When N incorporated on the Se sublattice in 2H-WSe2 (2H polytype, lattice parameters from experiment, C3v defect in the -1 charge state) is calculated with RPBE, the ⟨d(N–W)⟩ over 3 W neighbors of the defect N is 2.030 Å.